Calculated properties

We ran r²SCAN on NaSm₃Ti₂Sb₂O₁₄ (C2/m) and found that its formation energy per atom is -2.9 eV per atom.
When SrCoAsO₆ (P312) is calculated with r2SCAN+U, the formation energy per atom is -1.7 eV per atom.
We ran r²SCAN on Pd₄Cu₅B (C2/m) and found that its formation energy per atom is -0.1 eV per atom.
We ran r²SCAN on La3RuIn (P63/mmc) and found that its formation energy per atom is -0.5 eV per atom.
We ran r2SCAN+rVV10 on OsC₃O₃Cl₂ (C2/m) and found that its formation energy per atom is -0.9 eV per atom.
We ran r²SCAN on Na₂LiNpO₄ (P2/m) and found that its formation energy per atom is -2.6 eV per atom.
When Ca₃NpN₄ (I4/mmm) is calculated with r²SCAN, the formation energy per atom is -1.4 eV per atom.
We ran r²SCAN on LaRu₂In₂B (P4/mmm) and found that its formation energy per atom is -0.5 eV per atom.
We ran r²SCAN on Ag3In3Ga8 (Immm) and found that its formation energy per atom is 0.0 eV per atom.
We ran r2SCAN+U on Li₂CuPtO₄ (P2/m) and found that its formation energy per atom is -1.3 eV per atom.
When LaAs₃O₉ (C222₁) is calculated with r²SCAN, the formation energy per atom is -1.8 eV per atom.
When Y2AuSn (Amm2) is calculated with r²SCAN, the formation energy per atom is -0.9 eV per atom.